DFT results

HSE06 predicts that a Ga vacancy with added 3 H near the interface of amorphous SiO2 on amorphous InGaZnO4 (2.6 Å into the amorphous InGaZnO4 from interface 1) (remark: one site in one model; this method missed its lab check) has a one third of the trace of the 17O hyperfine tensor A, atom with the most spin, charge state +1 of -46.6 MHz.